First-principles data

compound, symmetry, case, method, result
AlN, P6₃mc, "wurtzite-type, stretched along [2-1-10] with transverse and shear stresses relaxed to zero", r²SCAN, interatomic distance of the most elongated Al-N neighbor pair at 12.5% strain in tension 1.966 angstrom; interatomic distance of the most elongated Al-N neighbor pair at 15% strain in tension 1.982 angstrom; interatomic distance of the most elongated Al-N neighbor pair at 16.5% strain in tension 1.987 angstrom; interatomic distance of the most elongated Al-N neighbor pair at 17% strain in tension 1.988 angstrom; interatomic distance of the most elongated Al-N neighbor pair at 17.5% strain in tension 1.989 angstrom; interatomic distance of the most elongated Al-N neighbor pair at 17.8% strain in tension 1.986 angstrom
GaN, P6₃mc, "ordered alloy formed by replacing 1 out of every 2 Ga atoms with Al, wurtzite-derived GaAlN₂ cell in P3m1, no net charge, (0001) planes fully occupied by aluminum, shear loading along [-12-10] on (10-10), relaxed so that only the applied shear stress remains", r²SCAN, length of the most stretched Al–N bond at 0% shear strain 1.904 angstrom; length of the most stretched Al–N bond at 1.4% shear strain 1.907 angstrom; length of the most stretched Al–N bond at 3.5% shear strain 1.912 angstrom; length of the most stretched Al–N bond at 7% shear strain 1.921 angstrom; length of the most stretched Al–N bond at 10.5% shear strain 1.929 angstrom; length of the most stretched Al–N bond at 14% shear strain 1.938 angstrom